{"formula": "hydroxylated (-111) surface of monoclinic ZrO₂ with 4.5 bridging OH groups per nm²", "case": "surface O atom (bonded to H and Zr, and to Cl of the adsorbate; 0.9 Å above the adsorbate-free surface's top heavy atom) beside intact adsorbed Cl2, coverage = 0.75/nm2", "xc": "r²SCAN on r²SCAN+rVV10 geometries", "remark": "at best metastable, as a reacted form is lower; a bond of the surface opens; less sure, as electrons probably drifted into a level that the hole pulls down", "Bader charge of O (with the core hole, counting its charge) [e]": -0.75}
{"formula": "clean monoclinic HfO₂(001) surface", "case": "surface O atom (bonded to 2 Hf, and to Si of the adsorbate; level with the adsorbate-free surface's top heavy atom) beside reacted SiH3(NiPr2) (split into C6H16NSi (on Hf and O) and H (on Hf)), coverage = 0.95/nm2", "xc": "r²SCAN on r²SCAN+rVV10 geometries", "remark": "the surface is metastable, as it has a lower form; other products may be lower", "Bader charge of O (ground state) [e]": -1.51, "Bader charge of O (with the core hole, counting its charge) [e]": -0.90}
{"formula": "rutile titanium dioxide", "sg": "P4₂/mnm, #136", "case": "Mg–H defect pair (Mg_Ti–Hᵢ), charge -1, atom: O with 2 Ti at 1.85 to 1.89 Å and 1 Mg at 2.05 Å, 2.1 Å from the defect", "xc": "r2SCAN", "Bader charge of O (ground state) [e]": -1.18, "change in the Bader charge of O (from the perfect crystal) [e]": -0.01}
{"formula": "α-cristobalite SiO2(101) with 4.9 OCH3 per nm²", "case": "surface O atom (bonded to H and Si; donating an H bond to S; 1.3 Å below the adsorbate-free surface's top heavy atom) beside reacted EtSH (split into C3H8S (with CH3 from the slab, with no bond to the surface) and H (on O)), coverage 0.61 per nm²", "xc": "r²SCAN on r²SCAN+rVV10 geometries", "remark": "other products may be lower", "Bader charge of O (ground state) [e]": -1.49, "Bader charge of O (with the core hole, counting its charge) [e]": -0.87}
{"formula": "β-gallium oxide", "case": "C–Ti defect pair (C_O–Ti_Ga), net charge +1, O and Ga sites with O–Ga bond lengths of 1.84–1.94 Å (×3) and 1.94–2.07 Å (×6) respectively", "xc": "r2SCAN", "Bader charge of O (mean over 2 atoms 2.2 Å from the defect's centre, the lower in value of 2 sorts there) [e]": -1.30, "Bader charge of O (one atom 2.2 Å from the defect's centre, the higher in value of 2 sorts there) [e]": -1.16, "Bader charge of O (mean over 2 atoms 2.4 Å from the defect's centre) [e]": -1.26, "Bader charge of Ga (mean over 2 atoms 2.5 Å from the defect's centre) [e]": 1.71, "Bader charge of O (one atom 2.9 Å from the defect's centre) [e]": -1.29, "Bader charge of Ga (mean over 2 atoms 3.0 Å from the defect's centre) [e]": 1.90}
{"formula": "HfZrO4", "sg": "Pc", "case": "Sr on Hf's site next to interstitial H, polar orthorhombic phase, Hf and Zr in alternate (001) planes, charge -1, atom: O with 1 Zr at 1.99 Å, 1 Hf at 2.02 Å and 1 Sr at 2.26 Å, 2.3 Å from the defect", "xc": "r2SCAN", "Bader charge of O (ground state) [e]": -1.31, "change in the Bader charge of O (from the perfect crystal) [e]": 0.01}
{"formula": "a-InGaZnO₄ functionalized with OH at 6.9 groups/nm²", "case": "O atom (in C2H6GaO; bonded to H and Ga, and to Ga of the surface; donating an H bond to O) of the adsorbed product of the step O-GaEt2* + H2O → O-GaEt(OH)* + C2H6 (earlier: GaEt3 binds at O-H and loses Et as C2H6), coverage = 0.86/nm2", "xc": "r²SCAN on r²SCAN+rVV10 geometries", "remark": "one small patch, and a learned potential made the glass; the surface is metastable, as it has a lower form; the product may have lower forms", "Bader charge of O (ground state) [e]": -1.42, "Bader charge of O (with the core hole, counting its charge) [e]": -0.88, "adsorbate's gain of Bader electrons with the core hole (which overstates the charge transfer)": 0.26}
{"formula": "a-Al₂O₃ functionalized with OH at 7.2 groups/nm²", "case": "surface O atom (bonded to Al, and to N of the adsorbate; 0.5 Å below the adsorbate-free surface's top heavy atom) beside reacted atomic N (turned into NH (with H from the slab, on O)), coverage = 0.90/nm2", "xc": "r²SCAN on r²SCAN+rVV10 geometries", "remark": "one small patch, and a learned potential made the glass; the surface is metastable, as it has a lower form; other products may be lower", "Bader charge of O (ground state) [e]": -0.85, "Bader charge of O (with the core hole, counting its charge) [e]": -0.48, "local spin moment of O (ground state) [μB]": 0.25, "local spin moment of O (with the core hole) [μB]": 0.08}